r2SCAN+rVV10 with HSE06 band edges predicts that interstitial Cu (Cu(i)) in Te2SeO7 (space group Pmn21) (remark: further charges may be stable) has a (+3/+2) CTL above the VBM of 0.02 eV and a (+3/+2) CTL below the CBM of 4.53 eV. r²SCAN gives InAlAs2(001) covered by NiSi2 a γ_int of 1.23 J m-2. r2SCAN+rVV10 with HSE06 band edges gives ZrSSe on PdSe2 (remark: this method failed a lab check: barrier for holes) an Ev(bottom layer) - Ev(top layer) of 0.310 eV. HSE06 + SOC predicts that valence-band holes in barium copper oxide BaCu2O4 (space group I41/a) has a thermopower at 900 K for a doping level of 1e+18 cm⁻³ of 860 uV/K, a thermopower at 900 K for a doping level of 1e+19 cm⁻³ of 661 uV/K, a thermopower at 900 K for a doping level of 1e+20 cm⁻³ of 463 uV/K and a thermopower at 900 K for a doping level of 1e+21 cm⁻³ of 266 uV/K. r2SCAN+rVV10 gives Cu2CdSnTe2S2 (space group Fmm2) a root mean square displacement (RMSD) of Sn along the crystallographic a axis at 298 K of 0.113 Å, an rms displacement of Sn along the b axis at 298 K of 0.106 Å, an rms displacement of Sn along c at 298 K of 0.101 Å, a root mean square displacement (RMSD) of Te along the crystallographic a axis at 298 K of 0.123 Å, an rms displacement of Te along the b axis at 298 K of 0.111 Å and an rms displacement of Te along c at 298 K of 0.108 Å. r2SCAN+rVV10 predicts that Tl3InNp2S6 (space group C2/m) has an In-site field-gradient asymmetry parameter of 0.11. r2SCAN+rVV10 gives Rb6OCl3 (space group R-3c) a formation energy of -1.70 eV atom⁻¹. r²SCAN predicts that Y2ZrInO (space group P4/mmm) has an yttrium electric field gradient (Vzz) of 2.67 ×10²¹ V/m² and an Y-site field-gradient asymmetry parameter of 0.86.